Computed values

Within MACE-MPA-0 (machine-learned potential), Ga5N2P2As [Imm2] is found to have a bulk modulus of 88 GPa.